crystal & case & functional & remark & result \\
\hline
InSb:Si (F-43m, N_Si = 9.0×10²⁰ cm⁻³, 6.25% of Sb sites) & periodic array of neutral dopants, at the undoped r2SCAN+rVV10 lattice, no spin-orbit coupling & DFT (r2SCAN) & the same calculation in HSE06 missed its lab check & optical band gap widening of the undoped host with the same number of holes in the rigid-band model 0.615 eV; optical m* (undoped host, RBA, same hole density p) 0.400 m₀; unscreened plasma energy of the undoped host in the rigid-band approximation at the same hole concentration 1.76 eV \\
GaAlAs2 (P-4m2) with Cd on 6.25% of the Ga sites (6.8×10²⁰ cm⁻³) & ordered alloy, periodic array of neutral dopants, at the undoped r2SCAN lattice, no spin-orbit coupling & DFT (r2SCAN) & the same calculation in HSE06 missed its lab check & optical band gap widening of the undoped host with the same number of holes in the rigid-band model 0.266 eV; optical m* (undoped host, RBA, same hole density p) 0.484 m₀; unscreened plasma energy of the undoped host in the rigid-band approximation at the same hole concentration 1.40 eV \\
F-43m phase of ZnSe with N-for-Se substitution at 6.25% of the Se positions (doping level 1.4×10²¹ cm⁻³) & periodic array of neutral dopants, at the undoped r2SCAN lattice, no spin-orbit coupling & HSE06 on r2SCAN geometries & this method missed its lab check & optical band gap widening of the undoped host with the same number of holes in the rigid-band model 0.441 eV; optical m* (undoped host, RBA, same hole density p) 0.693 m₀; unscreened plasma energy of the undoped host in the rigid-band approximation at the same hole concentration 1.65 eV \\
CdTe:Na (F-43m, N_Na = 2.3×10²⁰ cm⁻³, 1.56% of Cd sites) & periodic array of neutral dopants, at the undoped r2SCAN+rVV10 lattice, no spin-orbit coupling & LAK on r2SCAN geometries & the same calculation in HSE06 missed its lab check & energy upshift ΔE of the fundamental absorption edge 0.172 eV; hole effective mass from the plasma frequency 0.639 m₀; unscreened plasma energy ħω_p 0.698 eV \\